Compound  Symmetry  System  Method  Result
ordered NbTiGe₀.₅Si₀.₅  No. 99  -  r2SCAN+SOC  near-Fermi-level density of states (DOS, window half-width ≈ 0.2 eV) 0.590 states/eV per atom
ordered CdS₀.₂Se₀.₈  No. 82  -  GGA-PBEsol  formation energy from the elements -0.58 eV/atom
ordered In₀.₂₅Al₀.₇₅P₀.₅As₀.₅  No. 115  +1% strain applied along the [110] axis  GGA-PBEsol  softest optical mode frequency at q = 0 (negative if unstable) 56.51 cm^-1; orientation-averaged phonon thermal conductivity at room temperature 16.22 W m-1 K-1; lattice thermal conductivity κ⊥ (normal to c) at room temperature 19.48 W m-1 K-1; phonon thermal conductivity along the c-axis at room temperature 9.718 W m-1 K-1; Tr(κL)/3 at room temperature with zero isotopic mass variance 16.24 W m-1 K-1
Bi₂Pb₃Se₆  No. 166  -  rVV10  CBM effective mass 0.14 m0